DFT results

formula & space group & theory & remark & result \\
\hline
Sr2Sb2O2S3 & C2/m & r²SCAN+rVV10 & - & hole eff. mass (directional harmonic avg.) 0.539 mₑ \\
MgGeTeO6 & P312 & AK13 & doubtful & hole eff. mass (directional harmonic avg.) 3.572 mₑ \\
K2NaAlF6 & Fm-3m & mBJ & doubtful & hole eff. mass (directional harmonic avg.) 5.438 mₑ \\
Hf2Se4I3Br & P1 & r²SCAN+D3(BJ)-ATM & - & hole eff. mass (directional harmonic avg.) 2.062 mₑ; mixing energy relative to HfSe2I2 and HfSe2Br2 in the C2/m structure 5.824 meV atom⁻¹ \\
CsLiSnBr4Cl2 & C2 & r2SCAN meta-GGA & doubtful & hole eff. mass (directional harmonic avg.) 3.768 mₑ \\
LaAuS2O & P21 & DFT (PBEsol) & doubtful & hole eff. mass (directional harmonic avg.) 1.655 mₑ \\
Cu2ZnSiS2Te2 & Fmm2 & TASK & - & hole eff. mass (directional harmonic avg.) 0.482 mₑ \\
Sn5SSe2Te2 & R3m & r2SCAN meta-GGA & doubtful: the gap is so narrow that the bands may be inverted & hole eff. mass (directional harmonic avg.) 2.268 mₑ \\
Mg3GeC2N6 & C2/m & revTPSS & - & hole eff. mass (directional harmonic avg.) 1.066 mₑ \\
K2AcSbS4 & P2/m & mBEEF & doubtful & hole eff. mass (directional harmonic avg.) 1.263 mₑ \\
SiPtO4 & I41md & SG4 & - & hole eff. mass (directional harmonic avg.) 1.599 mₑ \\
BaAu2SiTe4 & I222 & r2SCAN meta-GGA & - & hole eff. mass (directional harmonic avg.) 0.434 mₑ \\
RbSc2F7 & Cmmm & DFT (PBEsol) & doubtful & hole eff. mass (directional harmonic avg.) 4.432 mₑ \\
BaSrAgAuO4 & P-1 & AM05 & doubtful & hole eff. mass (directional harmonic avg.) 1.512 mₑ \\
Be4Se3O & Amm2 & r2SCAN meta-GGA & - & hole eff. mass (directional harmonic avg.) 0.420 mₑ \\
NaIrS2 & P-3m1 & mBEEF & - & hole eff. mass (directional harmonic avg.) 0.901 mₑ \\
MgSc2O4 & R3m & DFT (PBEsol) & - & hole eff. mass (directional harmonic avg.) 3.435 mₑ; Voigt–Reuss–Hill shear modulus 67.98 GPa; E_VRH 178.1 GPa; C11 273.6 GPa; C12 113.7 GPa \\
AuAlS2 & P63/mmc & r²SCAN+D4 & - & hole eff. mass (directional harmonic avg.) 0.628 mₑ \\
IrTeI & P3m1 & r²SCAN+D3(BJ) & doubtful: two programs disagree under rev-vdW-DF2 & hole eff. mass (directional harmonic avg.) 0.611 mₑ \\
AgCdAlS3 & Cm & r²SCAN+SOC & doubtful & hole eff. mass (directional harmonic avg.) 1.200 mₑ \\
Ra2YAsO6 & Fm-3m & HSE06 hybrid DFT & doubtful & hole eff. mass (directional harmonic avg.) 1.726 mₑ \\
Ga2Si2S3O3 & P1 & HLE16 & - & hole eff. mass (directional harmonic avg.) 1.822 mₑ \\
CdZn3Si2O8 & R-3m & BLYP & - & hole eff. mass (directional harmonic avg.) 1.156 mₑ \\
Ca4SnPbTe6 & C2/m & r²SCAN+rVV10 & - & hole eff. mass (directional harmonic avg.) 0.215 mₑ \\
Fr2Li2Hg2TeSe3 & C2 & r²SCAN+D3(BJ) & - & hole eff. mass (directional harmonic avg.) 0.476 mₑ \\
Ga4AlSb4As & Imm2 & DFT-LDA & doubtful: the gap is so narrow that the bands may be inverted & hole eff. mass (directional harmonic avg.) 0.048 mₑ \\
KTlH2Cl4 & I422 & DFT (PBEsol) & - & hole eff. mass (directional harmonic avg.) 0.658 mₑ; Voigt–Reuss–Hill shear modulus 7.98 GPa; E_VRH 20.81 GPa; C11 30.93 GPa; C12 17.37 GPa \\
CsRbLi2Cl4 & Amm2 & r2SCAN meta-GGA & doubtful & hole eff. mass (directional harmonic avg.) 1.674 mₑ \\
ScGaAl2N4 & P2/m & r2SCAN meta-GGA & - & hole eff. mass (directional harmonic avg.) 0.544 mₑ \\
CaMg5P4 & P-3m1 & mBEEF & - & hole eff. mass (directional harmonic avg.) 0.407 mₑ \\
K2ThSnS4 & P2/m & DFT (PBEsol) & - & hole eff. mass (directional harmonic avg.) 0.558 mₑ; Voigt–Reuss–Hill shear modulus 23.06 GPa; E_VRH 58.13 GPa; highest Γ-point phonon frequency of the simulation cell 286.1 cm-1; VRH Poisson's ratio 0.260; longitudinal sound velocity vl (polycrystalline) 4.095 km s⁻¹ \\
KIrO2 & P63/mmc & DFT (PBEsol) & - & hole eff. mass (directional harmonic avg.) 2.464 mₑ; Voigt–Reuss–Hill shear modulus 76.83 GPa; E_VRH 192.6 GPa; C11 313.9 GPa; C12 91.82 GPa \\